DFT results

| compound | symmetry | theory | result |
|---|---|---|---|
| ScZr₃B₂C₄ | Amm2, orthorhombic | r2SCAN | mean distance from Zr to its 5 nearest neighbours 2.338 Å |
| TiVZrHfO₈ | Pm, monoclinic | PBEsol | mean distance from Zr to its 5 nearest neighbours 2.033 Å; mean distance from V to its 5 nearest neighbours 1.867 Å |
| TiZrPbSrO₆ | Pmm2, orthorhombic | PBE | mean distance from Zr to its 5 nearest neighbours 2.078 Å |
| Ti₂ZrHfO₈ | Pm, monoclinic | PBEsol | mean distance from Zr to its 5 nearest neighbours 2.024 Å; mean distance from Hf to its 5 nearest neighbours 2.004 Å |